When a Zn atom (bonded to 4 O; 2.70 Å from the defect) at interstitial H (charge -1; as a hydroxyl; nearest metals Zn at 2.4 Å, Ga at 2.4 Å, Ga at 2.5 Å, In at 2.7 Å and Zn at 2.7 Å) in amorphous InGaZnO₄ quenched at 270 K/ps is calculated with LAK on r2SCAN geometries (remark: such values missed their lab check; a learned potential made the glass; the structure isn't a minimum in HSE06; it may ionize in a larger cell; metals trap two of the electrons, and in HSE06 such forms are almost never as stable as charge +1), the zinc-67 quadrupolar coupling C_Q is 15.6 MHz.